Simulation summary

Crystal, Symmetry, System, Theory, Remark, Result
Sm3AlC, Pm-3m, -, r2SCAN, -, formation energy per atom -0.38 eV per atom
MgHgSn2As4, I-4, missing As atom, DD-RSH-CAM, -, trap level E_t − E_v (0/1+) 0.32 eV; trap depth E_c − E_t (0/1+) 0.18 eV
Ni3PdSi4, P2_1/m, "neutral missing Pd atom, Pd-rich limit", r2SCAN, ends as Ni on Pd's site beside a vacancy of Ni, formation enthalpy 1.93 eV
BaAuAl2, R-3m, -, r2SCAN, -, V_zz at the Ba nucleus -4.83 ×10²¹ V/m²; magnitude of the Ba quadrupole coupling constant 27.6 MHz; highest Ba NQR frequency 13.8 MHz; V_zz at the Au nucleus 19.7 ×10²¹ V/m²; (V_xx − V_yy)/V_zz at the Au site 0.00
Ba2NbN3, C2/c, -, r2SCAN, -, hole polaron effective mass 4.1 m_e
C44H28LiN4, P-1, -, HSE06, -, calculated lowest direct bandgap 0.84 eV
La4Ag3Au, Pmm2, -, r2SCAN, -, V_zz at the Au nucleus 18.1 ×10²¹ V/m²; (V_xx − V_yy)/V_zz at the Au site 0.10; magnitude of the Au quadrupole coupling constant 239 MHz; highest Au NQR frequency 120 MHz
α-vanadia, -, "Si dopant on a vanadium site, in the growth limit that most favours this defect", r²SCAN+rVV10 with HSE06 band edges, -, E_form at the VBM (q = +2) -0.03 eV; E_form at the VBM (q = 0) 2.83 eV; E_form at the VBM (q = -1) 4.80 eV
PrCo4B4, P4_2/n, -, r2SCAN, -, convex hull distance ΔE_hull 0.0 meV per atom; D(E_F) 0.23 per eV per atom; band value of the electronic specific heat coefficient 4.95 mJ/(mol K²); non-4f contribution to the total magnetic moment 3 μB per formula unit
MnInAlSe4, I-4, -, r²SCAN+SOC, -, orbital moment μ_L of Mn for spins parallel to [0.07 0.27 1] 0.012 μB; orbital moment μ_L of Mn for spins parallel to [1 0.22 −0.04] 0.011 μB
CaSc2MoO6, P1, -, r²SCAN+U, -, root-mean-square displacement of Ca along one axis at 0 K 0.047 Å; root-mean-square displacement of Sc along one axis at 0 K 0.041 Å; root-mean-square displacement of Mo along one axis at 0 K 0.032 Å; root-mean-square displacement of O along one axis at 0 K 0.055 Å
TiNbNi2Si4, P4mm, -, r²SCAN+SOC, -, MAE density 0.10 MJ/m³; magnetocrystalline anisotropy (MCA) 0.023 meV per magnetic atom